compound  symmetry  method  elastic constant C44 [GPa]  polycrystalline Poisson's ratio ν (Hill average)  polycrystalline longitudinal elastic wave velocity vl [km/s]  aggregate shear-wave velocity VS [km/s]  elastic-constant Debye temperature TD [K]
TiVInC (titanium vanadium indium carbide)  P63mc, hexagonal  MACE-MPA-0 (machine-learned potential)  68.49  0.289  6.254  3.405  465.5
TlCdInBr6 (thallium cadmium indium bromide)  P312, trigonal  PET-OMAD-S (machine-learned potential)  7.58  0.339  2.272  1.121  116.1